clean Ta(110), O atom (bonded to C, and to 2 Ta of the surface) of intact adsorbed hexafluoroacetylacetone (enol), adsorbed at a surface density of 0.81 × 10¹⁴ per cm² | PBEsol ΔSCF on r2SCAN+rVV10 geometries (remark: not checked against measurements) | core-level O 1s binding-energy shift (relative to O bonded to C in gaseous Hhfac, after adding the adsorbate-free surface's work function): -1.99 eV
Si(110) with an overlayer of SiO2, O atom (bonded to 2 Si at 1.60 to 1.68 Å with an angle of 124°; 3.2 Å from the defect's centre; 4.3 Å into the amorphous SiO2 from the interface) at a Si dangling bond (backed by two O and one Si) with added O (charge -1; 1.8 Å into the amorphous SiO2 from the interface) in a stack | HSE06 ΔSCF (remark: atoms' shifts narrowly missed their lab check; one small model of the interface) | core-level O 1s binding-energy shift (relative to the mean line inside the amorphous SiO2 without the defect): -1.49 eV